{"compound": "ordered In0.25Ga0.5Al0.25P", "space_group": "No. 6", "method": "DFT-PBE", "average volume per atom [A^3/atom]": 22}